Computed values

HSEsol predicts that a free-standing 2D crystal of molybdenum(IV) sulfide (MoS2) (bilayer, 0° twist, S atop S) has an electron affinity of 4.01 eV. PBE+D3(BJ) gives a free-standing 2D crystal of bismuth trisulfide (Bi2S3) (bilayer, 180° twist, S on top of S) an electron affinity of 5.28 eV. r2SCAN+rVV10 gives a free-standing 2D crystal of molybdenum ditelluride (MoTe2) (bilayer, 180° twist, Te on top of Te) an electron affinity of 3.87 eV. rev-vdW-DF2 predicts that a free-standing 2D crystal of LuTlPI (double layer, interlayer rotation 180°, Tl at the Lu top site) (remark: doubtful) has an electron affinity of 4.11 eV. TPSS gives a sheet of Bi2Se3 (two layers, turned 180°, Se over Bi) an electron affinity of 5.05 eV. PBE+D3(BJ) predicts that a free-standing 2D crystal of Bi2SeTe2 (double layer, interlayer rotation 180°, Te at the Se top site) (remark: doubtful) has an electron affinity of 4.48 eV. HSE06 gives a free-standing 2D crystal of bismuth(III) telluride (Bi2Te3) (bilayer, parallel stacking, Te over Bi) an electron affinity of 4.25 eV. vdW-DF-cx gives a sheet of GaS an electron affinity of 3.84 eV.